Simulation summary

Crystal	System	Method	Remark	Ionization energy [eV]
BiCl3	2D form, under an in-plane biaxial strain of +2.4%	DFT (PBE)	-	7.39
PtSSe	2D form, under an in-plane biaxial strain of +3%	DFT (PBEsol)	-	5.84
Ge2MoCrTe6	2D form, uniaxially strained in-plane by +0.5%, normal to a shortest lattice vector	rVV10	-	5.13
HfZrTiSe6	2D form	r2SCAN meta-GGA	-	5.71
GeSb2Te4	2D form, uniaxially strained in-plane by +0.5%, normal to a shortest lattice vector	rSCAN	doubtful	4.74
HfS2	sheet, +2% uniaxial strain along a shortest lattice vector	DFT-LDA	-	6.62
ordered WSe1.5Te0.5	2D form	DFT (PBEsol)	doubtful	4.75
CaHgCl4	2D form	PW91	-	7.79